DFT results

diamond cubic Si (space group Fd-3m), Se on Si's site next to interstitial H, in its lowest form at each charge
functional: HSE06
remark: a charge isn't stable at this strain
ΔEf at -2% biaxial strain in the (001) plane, lowest-energy defect orientation, q = 0: 60 meV
ΔEf at +2% biaxial strain in the (001) plane, lowest-energy defect orientation, q = 0: -205 meV
change in defect formation energy at -1% strain under uniaxial stress along [110] for charge state 0, most favorable orientation: 14 meV
change in defect formation energy at +1% strain under uniaxial stress along [110] for charge state 0, most favorable orientation: -35 meV